DFT results

monoclinic La₄OsRhFe₂Si₈ (No. 8); r2SCAN meta-GGA; cell volume per atom 18.6 Å^3/atom
hexagonal Nb₆CuP₂ (No. 189); DFT (PBEsol); cell volume per atom 15.6 Å^3/atom
rhombohedral Pt₅Au₃ (No. 166); HSE06 hybrid DFT (remark: doubtful: it includes the strain energy of another functional's geometry); formation energy from the elements 0.03 eV/atom
trigonal ordered Hf₀.₅Zr₀.₅S₁.₇₅Se₀.₂₅ (No. 156), +2% uniaxial strain parallel to [0001]; MACE-MPA-0+D3(BJ) (machine-learned potential); cell volume per atom 22.6 Å^3/atom
trigonal Cs₂NaMnH₆ (No. 164); DFT (PBEsol) (remark: without LO-TO splitting); maximum zone-center phonon frequency (no LO-TO splitting) 1565 cm^-1
ScAgOSe (P4/nmm); r2SCAN meta-GGA; cell volume per atom 16.7 Å^3/atom
tetragonal ordered Ba₀.₅Sr₀.₅HfO₃ (No. 123); SevenNet-l3i5 (machine-learned potential); cell volume per atom 14.5 Å^3/atom
triclinic Nb₄Ru₄CN₃ (No. 2); HSE06 hybrid DFT; DOS within ~0.4 eV of EF 0.335 states/eV per atom
rhombohedral CaZnPH (No. 166); MS-B86bl; electron effective mass m* 0.42 m₀
hexagonal Zr₃O (No. 182), +3% equibiaxial strain in (112̄0), other strain components zero; r2SCAN meta-GGA; average nearest-neighbor distance 2.298 Å; minimum first-shell distance around Zr 2.289 Å; maximum first-shell Zr–neighbour separation r_max 2.327 Å
Pd2AuTe6 (P-31c); OFR2; DOS within ~0.4 eV of EF 0.526 states/eV per atom
WS2 (P-6m2), at 3 GPa; HSE06+D3; relative change in volume ΔV/V0 -5.758 %
Cl3F (Cmc21); HSE06+D3; cell volume per atom 28.6 Å^3/atom
rhombohedral ordered Hg₀.₄Cd₀.₆S₀.₂Se₀.₈ (No. 160); r2SCAN meta-GGA; formation energy from the elements -0.54 eV/atom
cubic Yb₃InC (No. 221); DFT (PBEsol) (remark: doubtful: two programs disagree under PBEsol); cell volume per atom 24.0 Å^3/atom
rhombohedral ordered Hf₀.₂₅Zr₀.₂₅Ti₀.₅N (No. 160); PET-OMat-S (machine-learned potential); GH 146.1 GPa; E_VRH 367.6 GPa; elastic modulus C11 437.4 GPa; elastic modulus C12 148.4 GPa; elastic modulus C13 173.0 GPa; elastic modulus C33 414.4 GPa
tetragonal TiAl₂ (No. 141), external pressure of 5 GPa; r2SCAN meta-GGA; DOS within ~0.4 eV of EF 0.399 states/eV per atom
V2Ni (I4/mmm); PET-OMat-S (machine-learned potential); formation energy from the elements -0.01 eV/atom
tetragonal Ba₂AgCd₄Al₃ (No. 115), constrained to the Ba₂AgIn₄Al₃ lattice; HSEsol (remark: doubtful); DOS within ~0.2 eV of EF 0.514 states/eV per atom
triclinic Zn₅HgTe₆ (No. 1); Stillinger-Weber (force field) (remark: doubtful: it relaxed to a cell whose proportions differ from the given one's by over 8%); cell volume per atom 27.4 Å^3/atom
cubic BN, biaxial ε∥ = +2%, (111) plane; DFT (PBEsol); E_strained − E_unstrained 14.63 meV/atom; mean biaxial stress (tension positive) 19.48 GPa
monoclinic Li₇Mg₅Ni₄Ag₂ (No. 8), biaxial ε∥ = +1%, (001) plane; DFT (PBEsol); calculated energy band gap 0.00 eV
tetragonal ordered Mg₀.₄Hg₀.₆Se (No. 119); HSE06 hybrid DFT; calculated lowest direct bandgap 1.095 eV; median optical transition energy 4.926 eV
monoclinic VPtSe₄ (No. 12), constrained to the MnPtSe₄ lattice; r2SCAN+rVV10; net magnetization 0.22 μ_B/atom